Computed values

Compound, Space group, Case, Method, Remark, "Relative formation energy of Rh (most stable site = 0) under extreme Ti-rich conditions, at which a native defect forms at no energy cost [eV]", "Relative formation energy of Rh (most stable site = 0) under extreme Si-rich conditions, at which a native defect forms at no energy cost [eV]", ΔEf relative to the most stable Rh site (midpoint chemical potentials) [eV]
TiSi2, Fddd, "Rh on Si's site, with a the shortest axis and c the longest", PBEsol, not checked against measurements, 0.00, 4.80, 2.15